First-principles data

## Na$_2$TlRhO$_4$ (space group P2/m)
r2SCAN shifted to the HSE06 gap results
theoretical energy difference ΔE (absorption onset minus band gap): 0.64 eV
direct absorption onset at α = 10 μm⁻¹: 3.04 eV
589 nm absorption coefficient due to k-conserving transitions: 0.00 per μm
ideal PCE at 0.5 μm absorber thickness (direct transitions only): 8.1 %